DFT results

We ran RPBE on Cu transport along the coincidence interface of Ir(111) with SiO2(0001) (α-quartz, O-terminated) (domain-matched at 13:4 surface unit cells, 13.9° twist, SiO2 carrying strains of -0.4% and -0.4%) (remark: the same calculation in r2SCAN missed its lab check; an idealized interface) and found that its ΔE_sub of Cu relative to the most stable Cu state there is 0.13 eV, its E(Cu_Ir + V_Ir pair) − E(most stable Cu state there) is 0.00 eV and its energy of the Cu interstitial/interstitialcy relative to the lowest-energy Cu configuration there is 0.46 eV. When Cu diffusion along the coincidence interface of Rh(111) with Al-terminated α-Al2O3(0001) (matched at 3:1 surface cells, rotated by 30°, Al2O3 strained by -2.2% and -2.2%) is calculated with PBEsol (remark: the same calculation in r2SCAN missed its lab check; an idealized interface; the cell's two interfaces act on each other across the thin layer), the ΔE_sub of Cu relative to the most stable Cu state there is 0.00 eV, the E(Cu_Rh + V_Rh pair) − E(most stable Cu state there) is 1.02 eV and the energy of the Cu interstitial/interstitialcy relative to the lowest-energy Cu configuration there is 1.97 eV. We ran r²SCAN on diffusion of Cu along the coincidence interface between Ir(111) and Ti-terminated TiN(111) (domain-matched at 16:13 surface unit cells, 13.9° twist, TiN carrying strains of 0.8% and 0.8%) (remark: this method missed its lab check; an idealized interface) and found that its ΔE_sub of Cu relative to the most stable Cu state there is 0.00 eV.